## thermal Rh ALD on a Rh(111) surface with MeCpRh(CHD) as precursor followed by O2 and finally NH3, doses: 10 Pa for 2 s then 100 Pa for 10 s then 100 Pa for 10 s, with 5 s purges, chd: 1,3-cyclohexadiene
a mean-field microkinetic model on rev-vdW-DF2 (worse than guessing on published processes) results
remark: this model missed its lab check; depends on steps whose barriers are unknown; the model has no sink for the precursor's carbon, so any that stays limits growth; no growth of Rh, with solid C favoured; that may be false, as this functional puts deposition too far uphill
net Rh GPC at 100 °C: 0.00 atoms/nm²